Calculated properties

| crystal | space group | case | functional | remark | result |
|---|---|---|---|---|---|
| monoclinic WMoTe4 | C2/m, no. 12 | -0.75% uniaxial strain along [010] | TASK | - | orientationally averaged effective hole mass (harmonic average) 0.598 m_0 |
| rhombohedral In4PAs3 | R3m, no. 160 | - | r2SCAN | doubtful: so small a gap may close between the k-points | calculated bandgap energy 0.05 eV |